compound  system  theory  remark  B-site ECoN  largest B displacement magnitude u_max from ideal positions [Å]  mean bond distance around Li [Å]  shortest Li bond length [Å]  Li-site ECoN  largest Li displacement magnitude u_max from ideal positions [Å]
rock-salt MgO with 1 B for Mg and 1 Li for Mg in 16 formula units  lowest arrangement found, stress-free, space group Cm  r2SCAN+rVV10  not checked against measurements  3  1.02  2.063  1.946  5.2  0.25